{"compound": "initially bare β-Si3N4(10-10), after replacing 2 N by 3 O at 0.8 places per nm²", "system": "reaction 2 N(surface) + 3 H2O(g) → 3 O(surface) + 2 NH3(g), 1.32 nm² cell", "method": "r2SCAN+rVV10", "remark": "not checked against measurements; a rebuilt layer, which a real surface needn't reach", "integral reaction energy at this coverage, averaged from zero coverage [eV]": -7.25}
{"compound": "(010) surface of β-Ga2O3, hydroxylated with 5.8 terminal and 5.8 bridging OH groups per nm², following adsorption of 0.7 HF per nm²", "system": "reaction HF(g) → HF(surface, split or whole), 1.37 nm² surface cell", "method": "rev-vdW-DF2//r2SCAN+rVV10", "remark": "not checked against measurements", "integral reaction energy at this coverage, averaged from zero coverage [eV]": -1.28}
{"compound": "originally bare rutile-type TiO2(110) slab with 7.8 O nm⁻² removed and 2 Cl added in place of each", "system": "reaction O(surface) + 2 HCl(g) → 2 Cl(surface) + H2O(g), 1.15 nm² surface cell", "method": "rev-vdW-DF2//r2SCAN+rVV10", "remark": "not checked against measurements; a rebuilt layer, which a real surface needn't reach; sensitive to the slab's thickness", "integral reaction energy at this coverage, averaged from zero coverage [eV]": -0.22, "mean energy change of the reaction on going from 5.2 nm⁻² to this coverage [eV]": 0.48}
{"compound": "Br adsorbed on clean Ge(100)-p(2×2) with tilted dimers, 3.1 atoms/nm²", "system": "reaction 1/2 Br2(g) → Br(surface), 1.28 nm² surface cell", "method": "RPBE//r2SCAN+rVV10", "remark": "r2SCAN+rVV10 missed its lab check on metals", "integral reaction energy at this coverage, averaged from zero coverage [eV]": -1.52, "mean energy change of the reaction on going from 1.6 nm⁻² to this coverage [eV]": -1.49}
{"compound": "initially bare Pd(110), after adsorbing 4.7 Cl per nm²", "system": "reaction Cl(g) → Cl(surface), 0.86 nm² cell", "method": "r2SCAN+rVV10", "remark": "this method missed its lab check; its electronic state is in doubt; r2SCAN+rVV10's magnetism here may be an artefact", "integral reaction energy at this coverage, averaged from zero coverage [eV]": -3.45}
{"compound": "initially clean Al(111) after adsorption of 4.8 Cl atoms per nm²", "system": "reaction 1/2 Cl2(g) → Cl(surface), 0.83 nm² surface cell", "method": "rev-vdW-DF2//r2SCAN+rVV10", "remark": "r2SCAN+rVV10 missed its lab check; a rebuilt layer, which a real surface needn't reach", "integral reaction energy at this coverage, averaged from zero coverage [eV]": -2.17, "mean energy change of the reaction on going from 3.6 nm⁻² to this coverage [eV]": -2.37}
{"compound": "AlN(10-10) from a bare start, with 3.2 N per nm² substituted, each by 3 Br", "system": "reaction N(surface) + 3 HBr(g) → 3 Br(surface) + NH3(g), 0.93 nm² surface cell", "method": "HSE06//r2SCAN+rVV10", "remark": "not checked against measurements; a rebuilt layer, which a real surface needn't reach", "integral reaction energy at this coverage, averaged from zero coverage [eV]": -3.36, "mean energy change of the reaction on going from 2.2 nm⁻² to this coverage [eV]": -1.36}
{"compound": "amorphous HfO2 with 3.3 F per nm² put in place of OH, relative to a starting surface with 6.7 OH per nm²", "system": "reaction OH(surface) + HF(g) → F(surface) + H2O(g), 1.20 nm² surface cell", "method": "rev-vdW-DF2//r2SCAN+rVV10", "remark": "not checked against measurements; a rebuilt layer, which a real surface needn't reach; one patch of a glass that a learned potential made", "integral reaction energy at this coverage, averaged from zero coverage [eV]": -0.50, "mean energy change of the reaction on going from 1.7 nm⁻² to this coverage [eV]": -0.42}
{"compound": "α-cristobalite SiO2(101) with 4.9 single silanols per nm², after replacing 4.9 OH per nm² by Cl", "system": "reaction OH(surface) + 1/2 Cl2(g) → Cl(surface) + 1/2 O2(g) + 1/2 H2(g), 1.63 nm² cell", "method": "HSE06//r2SCAN+rVV10", "remark": "not checked against measurements", "integral reaction energy at this coverage, averaged from zero coverage [eV]": 1.83}
{"compound": "initially clean Mo(110) after adsorption of 14.3 S atoms per nm²", "system": "reaction S(g) → S(surface), 0.84 nm² surface cell", "method": "rev-vdW-DF2//r2SCAN+rVV10", "remark": "r2SCAN+rVV10 missed its lab check; a rebuilt layer, which a real surface needn't reach", "integral reaction energy at this coverage, averaged from zero coverage [eV]": -5.06}
{"compound": "4H-SiC(0001), with one H on each top Si atom, after adsorbing 12.2 H per nm²", "system": "reaction H(g) → H(surface), 0.98 nm² surface cell", "method": "rev-vdW-DF2//r2SCAN+rVV10", "remark": "r2SCAN+rVV10 missed its lab check on metals; a rebuilt layer, which a real surface needn't reach; on the hexagonally stacked one of this polytype's two terraces", "integral reaction energy at this coverage, averaged from zero coverage [eV]": -2.22}
{"compound": "hydroxylated bixbyite Y2O3(111), with 3.1 bridging OH per nm², after replacing 2.1 OH per nm² by Cl", "system": "reaction OH(surface) + HCl(g) → Cl(surface) + H2O(g), 1.94 nm² surface cell", "method": "(RPA+rSE)@PBEsol//r2SCAN+rVV10", "remark": "not checked against measurements; rSE may overbind here", "integral reaction energy at this coverage, averaged from zero coverage [eV]": -0.81}